Simulation summary

gaseous WCl5(NMe3), name: pentachloro(trimethylamine)tungsten by ωB97X-D3(BJ) => shortest W–Cl bond length (central atom to ligand) 2.260 Å, largest W–Cl separation between centre and ligand 2.320 Å, tungsten–nitrogen distance 2.390 Å, smallest ∠(Cl–W–Cl) 88 degrees, widest Cl–W–Cl angle 178 degrees, minimum Cl-W-N angle 84 degrees